Simulation summary

We ran r2SCAN+rVV10 on the etch step *IrO2 + *O → IrO3(g) (the Ir is an adatom, and takes O from the terrace) on Ir(111) whose terrace holds 1.0 O atoms per nm² (1.02 nm² slab cell) and found that its interatomic Ir-O distance in the activated complex (bond made by the reaction) is 2.23 angstrom, its r‡(Ir-O), shorter of two cleaved bonds is 2.02 angstrom, its Ir-O distance at the transition state, a bond that the reaction breaks, longer of two is 2.47 angstrom and its ν_imag of the transition state (lower bound) is 223 cm^-1.